Simulation summary

* MnSeO4 (Cmcm): r2SCAN+U E_form -1.3 eV per atom